Computed values

HSE06 ΔSCF on r2SCAN+rVV10 geometries predicts that a surface O atom (bonded to 2 Si, and to Al of the adsorbate; 1.5 Å below the adsorbate-free surface's top heavy atom) beside intact adsorbed AlMe2Cl on amorphous SiO2 with 4.1 Si-CH3 per nm² (coverage 0.69 per nm²) (remark: its lab check passed, but had no case like this; one small patch, and a learned potential made the glass) has a core-level O 1s binding energy (from the vacuum level of the adsorbate-free surface, calibrated to one measured line) of 537.98 eV and a core-level O 1s binding-energy shift (relative to the substrate's own line) of 0.71 eV.

hybrid DFT (HSE06) gives Ir at the Si position in beta-Si$_{3}$N$_{4}$ in P6$_{3}$/m, hexagonal (overall spin moment 1 μB when the defect charge is -4, 0 μB when it is -5) (remark: an unsure charge correction) a mass-weighted displacement ΔQ between the charge states (-4/-5) of 1.87 amu^½ Å and a largest displacement of an atom between the charge states (-4/-5) of 0.13 Å.

LAK on r2SCAN geometries predicts that an In atom (bonded to 5 O and 1 H; to 6 O without the defect; 2.15 Å from the defect) at an O vacancy holding two H (charge +2; as one H on metal and a hydroxyl; the missing O was bonded to 1 In, 1 Ga and 1 Zn; nearest metals Ga at 1.8 Å, Zn at 2.1 Å, In at 2.1 Å, Ga at 3.0 Å and Zn at 3.6 Å) in a-InGaZnO (In:Ga:Zn = 2:1:1) (remark: such values missed their lab check, which had only other elements; a learned potential made the glass; includes a lasting rearrangement of the glass) has a quadrupole coupling C_Q of ¹¹⁵In of -254 MHz.

PBE0-D3(BJ)//ωB97X-D3(BJ) predicts that the gas-phase dissociative electron attachment e⁻ + Ni(CO)3(py) → Ni(CO)2(py)⁻ + CO (py: pyridine) (remark: not checked against measurements) has a thermochemical threshold energy at 0 K of 0.35 eV.

HSE06 on r2SCAN geometries gives an O atom (bonded to 2 In and 1 Ga; 3.59 Å from the defect) at interstitial H (charge -1; as H on metal; nearest metals In at 1.9 Å, In at 1.9 Å, Ga at 2.5 Å, Ga at 2.6 Å and In at 3.2 Å) in amorphous In-Ga mixed oxide with a molar In-to-Ga ratio of 2:1 (remark: such values missed their lab check; a learned potential made the glass; usually not the lowest form at this charge; includes a lasting rearrangement of the glass) a quadrupole coupling C_Q of ¹⁷O of 4.77 MHz.

scalar-relativistic r2SCAN gives a single gas-phase pair of neutral He and Al atoms (b = 0 trajectory on the lowest electronic state found, as a function of relative translational energy) (remark: not checked against measurements) a distance of closest approach (at 1000 eV) of 0.1589 Å and a distance of closest approach (at 3000 eV) of 0.0783 Å.

LAK on r2SCAN geometries predicts that a Ga atom (with a share of the trapped electrons; neighbours O at 1.90, 1.98, 2.01 and 2.11 Å; nearest metal Ga at 2.61 Å; 1.56 Å from the defect) at an O vacancy (charge 0; the missing O was bonded to 3 Ga; nearest metals Ga at 1.4 Å, Ga at 1.6 Å, Ga at 2.3 Å, Ga at 3.4 Å and Zn at 3.4 Å) in amorphous Ga-Zn mixed oxide with a molar Ga-to-Zn ratio of 2:1 (remark: such values missed their lab check; a learned potential made the glass) has a quadrupole coupling C_Q of ⁷¹Ga of -11.5 MHz and a field-gradient asymmetry η of 0.47.

ωB97M-V//ωB97X-D3(BJ) predicts that the gas-phase dissociative ionization e⁻ + GaCl3(PMe3) → GaCl3 + PMe3⁺ + 2 e⁻ (remark: not checked against measurements) has a thermochemical threshold energy at 0 K of 9.31 eV.

optB88-vdW//r2SCAN+rVV10 predicts that an inhibitor layer of dichlorodimethylsilane (bound by SiMe2Cl2 → SiC2H6* + 2 Cl*) on bare W(110) (1.48 nm² cell) (remark: r2SCAN+rVV10 missed its lab check on layers' densities and losses; its electronic state is in doubt) has a saturation coverage (until sites run out or further molecules gain over 0.7 eV less than the first) of 2.0 molecules per nm².

DFT-PBEsol predicts that Rh substituting for Al at the coincidence interface of RhAl(110) with O-terminated α-quartz SiO2(0001) (one antisite atom per 1.25 nm², matched at 10:6 surface cells, rotated by 0°, SiO2 strained by 0.9% and -1.1%) (remark: not checked against measurements; an idealized interface, with no sites tried inside the SiO2; the partner has distorted) has a segregation energy from a substitutional site in bulk RhAl (negative if bound) (most stable site) of 0.42 eV.

DFT (LDA) gives layered hexagonal (held flat) Al0.75Sc0.25N with P on 8.33% of the anion sites (fully relaxed Al$_{36}$Sc$_{12}$P$_{4}$N$_{44}$ supercell, one special quasi-random structure) (remark: not checked against measurements) a lattice constant a of 3.425 Å and a lattice constant c of 4.336 Å.

CCSD(T)//PBE0-D3(BJ) predicts that the gas-phase reaction Si(OMe)3(OSiH3) → Si(OMe)3 + OSiH3 (remark: not checked against measurements) has a bond dissociation enthalpy at 298 K of 603.9 kJ/mol.

r2SCAN on HSE06 geometries gives Mn at the Hf position in monoclinic HfO$_{2}$ (charge +2, spin 5/2, about C1 symmetry, nucleus: Mn with 6 O at 1.83 to 2.05 Å, part of the defect and with the most spin) (remark: transition-metal guests' couplings missed their lab check; the orbital term is left out, and may be large) an isotropic ⁵⁵Mn hyperfine coupling a of -70.1 MHz and an axial ⁵⁵Mn hyperfine coupling b (A∥ = a + 2b) of 3.43 MHz.

vdW-DF2 gives the CO adsorption complex on clean Rh(111) (intact molecule, surface coverage 1.01 nm^-2) a shortest bond from adsorbate C to surface Rh of 2.13 Å.

ωB97M-V//ωB97X-D3(BJ) predicts that the gas-phase dissociative electron attachment e⁻ + SnMe3(OiPr) → SnMe3⁻ + OiPr (remark: not checked against measurements) has a thermochemical threshold energy at 0 K of 2.01 eV.

harmonic transition-state theory on rev-vdW-DF2 gives SiH$_{2}$F* → SiHF* + H* on Mo(110) (remark: this method missed its lab check on barriers) a log10 of the forward rate constant in s⁻¹ (200 °C) of 11.3, a log10 of the forward rate constant in s⁻¹ (300 °C) of 11.5, a log10 of the forward rate constant in s⁻¹ (400 °C) of 11.7 and a log10 of the backward rate constant in s⁻¹ (300 °C, per site at unit coverages) of 8.4.

r2SCAN on HSE06 geometries gives Li at the Ga position in Ga1 N1 (charge -1, spin 1/2, about C3v symmetry, nucleus: Ga with 4 N at 1.93 to 1.96 Å, 1.94 Å from the atom with the most spin, mean of 3 alike) (remark: the isotropic part lacks core polarization; in a test radical the isotropic part was over 25% off the all-electron value) an isotropic ⁶⁹Ga hyperfine coupling a of -91.8 MHz and an axial ⁶⁹Ga hyperfine coupling b (A∥ = a + 2b) of -0.22 MHz.

DFT (r2SCAN) predicts that the sulfur impurity at the asymmetric Σ9 CSL boundary on (111)/(-1-15), tilted about [1-10], in fcc Cu (solute replacing Cu at 1.6 Å from the GB plane, coverage of 1 atom per 1.00 nm²) (remark: this method missed its lab check) has a segregation energy from a substitutional site in bulk Cu (negative if bound) of -0.42 eV.

ωB97X-D3(BJ) gives the formation of Ni(SiH$_{2}$Cl)Cl from NiCl$_{2}$ and SiH$_{2}$ via gas-phase insertion a Ni-Cl distance (reacting bond in the first reactant) of 2.07 Å, a Ni-Cl Mayer bond order (reacting bond in the first reactant) of 1.15 and a Hirshfeld charge on the Ni in the first reactant of 0.41 e.

DFT-PBEsol gives As2 La1 Pd2 in I4/mmm, tetragonal (relaxed using the r2SCAN functional) a product ρλ of resistivity and mean free path (constant mean free path, along a) of 21.9 ×10⁻¹⁶ Ω m², a product ρλ of resistivity and mean free path (constant mean free path, along c) of 13.3 ×10⁻¹⁶ Ω m² and a product ρλ of resistivity and mean free path (constant mean free path, from the conductivity's mean over directions) of 18.1 ×10⁻¹⁶ Ω m².

transition-state theory on RPBE//r2SCAN+rVV10 predicts that the reaction SiH2(g) + H* → SiH3* (insertion in a surface bond) at a surface Si atom on H-terminated 4H-SiC(11-20) (in-plane supercell area 1.07 nm²) (remark: not checked against measurements; a structure isn't fully relaxed) has a log10 of the rate of crossing the barrier in s⁻¹ (from the gas at 1 Torr, per free site, 1100 °C) of 3.6, a log10 of the rate of crossing the barrier in s⁻¹ (from the gas at 1 Torr, per free site, 1350 °C) of 3.5 and a log10 of the rate of crossing the barrier in s⁻¹ (from the gas at 1 Torr, per free site, 1600 °C) of 3.5.

a collision-limit estimate on ωB97M-V//PBE0-D3(BJ) gives the gas-phase reaction Ni(CO)3(PMe3) → Ni(CO)3 + PMe3 (remark: not checked against measurements; unsure, as CCSD(T) disagrees) a log10 of an upper bound on the high-pressure rate constant in s⁻¹ (200 °C) of 4.8, a log10 of an upper bound on the high-pressure rate constant in s⁻¹ (300 °C) of 7.2 and a log10 of an upper bound on the high-pressure rate constant in s⁻¹ (400 °C) of 9.0.

rev-vdW-DF2 gives S on Se's site in free-standing monolayer 1T-ZrSe2 (remark: not checked against measurements) a formation energy when neutral (from α-S and solid Se) of -0.42 eV.

r2SCAN+rVV10 on rev-vdW-DF2 geometries gives an ordered monolayer of the thiol C4H10S (R-SH → RS* + H*, R = butyl, H* on a surface anion) on bare monoclinic WO3(001) (3.69 molecules per nm², 2 per cell) (remark: this kind of calculation missed its lab check; such changes were mostly too negative; protons moved, so the layer isn't quite the equation's product) a change in work function on coating (the step in the vacuum level, with no band bending) of -1.95 eV.